When Ta_Rh at the Σ3 (111)[1-10] STGB in CsCl-type RhAl (one impurity atom per 0.61 nm²) is calculated with DFT-PBEsol (remark: not checked against measurements; the fracture surfaces are metastable), the ΔW$_{sep}$ per solute atom (Rice-Wang), as-cleaved solute site, negative for embrittlement is 0.58 eV.
We ran binary-encounter-Bethe (BEB) theory on G0W0 levels//ωB97X-D3(BJ) on gaseous Ru(allyl)2(CO)2 (name: bis(allyl)dicarbonylruthenium) (remark: not checked against measurements) and found that its 10 eV total electron ionisation (EI) cross-section is 0.795 Å², its 12 eV total electron ionisation (EI) cross-section is 2.29 Å², its 15 eV total electron ionisation (EI) cross-section is 5.05 Å², its 20 eV total electron ionisation (EI) cross-section is 11.0 Å², its 30 eV total electron ionisation (EI) cross-section is 20.0 Å² and its 50 eV total electron ionisation (EI) cross-section is 27.2 Å².
We ran PBEsol (partly with r2SCAN force constants) + T-matrix on boron replacing aluminum in AlSb (space group F-43m) (zero net charge) (remark: not checked against measurements) and found that its frequency of the lowest phonon-scattering resonance, sharp or broad, determined from scattering phase shifts is 2.9 THz.
When the Mo(110)/BCC Ta(110) coincidence interface doped with Sb (0.63 nm² of interface per solute atom, supercell with 9:8 surface cells, rotation angle 19.5°, in-plane strains in Ta of 1.1% and 1.1%) is calculated with DFT (r2SCAN) (remark: this method missed its lab check; an idealized interface, with no sites tried inside the Ta; an atom of the conductor has entered the other material), the Rice-Wang change in cleavage work per impurity atom (negative when embrittling), impurity left on the Ta side of the cleaved interface is -3.43 eV and the change in the Griffith work of interfacial separation due to the solute (solute on the Ta fracture surface) is -0.87 J/m^2.